First-principles data

compound & space group & system & functional & result \\
\hline
hexagonal Al$_3$AuIn$_2$Sc$_3$ & P-62m, no. 189 & - & TM & density of states within about 0.2 eV of the Fermi level 0.422 states/eV per atom \\
tetragonal CaGeRh$_2$Tl & I4mm, no. 107 & at 5 GPa & optB86b-vdW & density of states within about 0.2 eV of the Fermi level 0.400 states/eV per atom \\
Ti2PtAg & P4/mmm & - & HISS & density of states within about 0.2 eV of the Fermi level 0.843 states/eV per atom; mean Fermi velocity 4.687 10⁵ m/s \\
BaLi2AgZn & I4mm & - & hybrid DFT (HSE06) & density of states within about 0.2 eV of the Fermi level 0.463 states/eV per atom; shear modulus (Hill average) 10.53 GPa; Young's modulus (Hill average) 27.06 GPa; elastic constant C11 31.72 GPa; elastic constant C12 13.86 GPa; elastic constant C13 16.84 GPa \\